Computed values

Task: estimate the ωB97M-V/C-PCM//B3LYP-D4 result for the reaction of H₃PO₄ with Si(OH)₂F–OSi(OH)₃ (model compound for SiO₂) that cleaves the Si–O linkage in aqueous solution (no additional explicit H2O molecules, 1 mol/L etchant, associative route) (remark: this method missed its lab check).
Answer: ΔG‡ at 25 °C (maximum rise in G from the reactants or any prior minimum) 60.1 kJ/mol and lg(k/s⁻¹) per bond from Eyring theory at 25 °C and c(etchant) = 1 mol/L 2.3